How well do first-principles methods describe ScI3 (R-3)?

### Lattice constant c
| source | value | notes |
|---|---|---|
| HSE06+D3 | 21.18 Å | calculated |
| r2SCAN+D3(BJ) | 20.51 Å | calculated |
| expt. | 20.401 Å | BiI3 type |

### Formation energy
| source | value | notes |
|---|---|---|
| r2SCAN+rVV10 | -1.437 eV/atom | calculated |
| r2SCAN+D3(BJ)-ATM+SOC | -1.707 eV/atom | calculated |
| the RPA on formation and cohesion (on r2SCAN's orbitals) | -1.44 eV/atom | calculated |
| HSE06+D3 | -1.425 eV/atom | calculated |
| r2SCAN+D3(BJ) | -1.728 eV/atom | calculated |
| vdW-DF-cx | -1.272 eV/atom | calculated |
| rVV10 | -1.639 eV/atom | calculated |
| MACE-MPA-0+D3(BJ) (machine-learned potential) | -1.624 eV/atom | calculated |
| r2SCAN+D4 | -1.448 eV/atom | calculated |
| expt. | -552 kJ/mol, or -1.43 eV/atom | formation enthalpy, FeCl3 type, 298 K |
| expt. | -531.7 kJ/mol, or -1.378 eV/atom | formation enthalpy, 298 K |

### Lattice constant a
| source | value | notes |
|---|---|---|
| r2SCAN+D3(BJ) | 7.191 Å | calculated |
| HSE06+D3 | 7.244 Å | calculated |
| expt. | 7.149 Å | BiI3 type |
| expt. | 7.135 Å | BiI3 type |